{"compound": "As2Sb2Te3", "space_group": "R-3m", "method": "rVV10", "elastic constant C44 [GPa]": 30.77, "Poisson's ratio νH in the Hill approximation": 0.265}